## (-111) facet of monoclinic HfO2 hydroxylated to 2.3 terminal and 2.3 bridging OH sites per nm², band of the Hf-O stretch of OH bonded to two Hf (mixed with the skeletal bend at Hf bonded to three Cl and three O; one mode per cell) at the reacting site before the step O-H* + O-HfCl3* → (O)2HfCl2* + HCl (earlier: HfCl4 binds at O-H and loses Cl as HCl), simulation cell of 1.3 nm²
r²SCAN+rVV10 results
remark: not checked against measurements; less sure, as it couples to atoms that were held
I_IR per cell (E ⊥ surface): 4.9 km/mol

## monoclinic gallium sesquioxide, tungsten substitutional on gallium (W(Ga)), 1×10²⁰ defects per cm³ on octahedral gallium sites, each of charge +3, ignoring scattering by free electrons and holes
r²SCAN + T-matrix and Boltzmann transport results
remark: this method missed its lab check on dopants that give free carriers; the change in the bonds probably reaches beyond the atoms calculated; the longest shear waves are probably too slow
average phonon-defect relaxation rate 1/τ at 1 THz, mass mismatch only: 0.25 ns⁻¹